With mBEEF, we obtain for MoCuFeAl in P4mm a DOS near EF (about ±0.2 eV) of 0.566 states/eV per atom and an average band velocity magnitude at EF of 3.532 10⁵ m/s.
Calculations on LaZr2Ir2 in I4/mmm with r2SCAN yield a DOS near EF (about ±0.2 eV) of 0.710 states/eV per atom.
With LDA, we obtain for WTi2SiC4 in P3m1 a DOS near EF (about ±0.2 eV) of 0.332 states/eV per atom.
With PBEsol, we obtain for Sc2Y in P6/mmm a DOS near EF (about ±0.2 eV) of 2.042 states/eV per atom, an average band velocity magnitude at EF of 2.112 10⁵ m/s, an isotropically averaged Drude plasma energy of 3.497 eV, a ħω_p,ab of 3.315 eV, an ωp ∥ c of 3.834 eV and a bulk resistivity × MFP, directional mean of 10.33 10⁻¹⁶ Ω m².
With mBEEF, we obtain for HfPdCuIn in F-43m a DOS near EF (about ±0.2 eV) of 0.361 states/eV per atom and an average band velocity magnitude at EF of 5.421 10⁵ m/s.
With optB86b-vdW, we obtain for CaCuO2 in P4/mmm (-1.6% biaxial strain in the (110) plane) a DOS near EF (about ±0.2 eV) of 0.179 states/eV per atom, an average band velocity magnitude at EF of 6.599 10⁵ m/s, a strain energy of 5.493 meV atom⁻¹ and a mean in-plane normal stress in the tension-positive convention of -4.576 GPa.
Calculations on platinum ditelluride in P-3m1 (strained +0.75% in shear between [1-100] and [11-20]) with r2SCAN yield a DOS near EF (about ±0.2 eV) of 0.377 states/eV per atom, an average band velocity magnitude at EF of 5.082 10⁵ m/s, a strain energy of 0.228 meV atom⁻¹ and a shear stress of 0.376 GPa.
Calculations on V3NbN4 in Pmm2 (at the lattice parameters of Ta3NbN4) with GAM yield a DOS near EF (about ±0.2 eV) of 0.155 states/eV per atom.